First-principles data

r2SCAN meta-GGA gives Zr4PdPt (Cmmm) an energy width ΔE of the hyperbolic window of 0.00 eV and a mean imaginary dielectric constant ε₂ due to interband transitions at wavelengths of 800 to 2500 nm of 38.